Within DFT-HSE06, SiS2F12 (space group P-3) is found to have a theoretical band gap of 7.27 eV. CaSc2Hf3Co4Bi4Te2 (space group No. 156) was studied in DFT-HSE06, where its theoretical band gap equals 0.18 eV. Within DD-r2SCANH with spin-orbit coupling, Pt(SO4)2 (space group C2/m) is found to have a theoretical band gap of 5.11 eV. Within GW (G0W0@r2SCAN), Li2Ti3Pt2AuIn3 (space group No. 119) (start: r²SCAN) is found to have a theoretical band gap of 0.84 eV.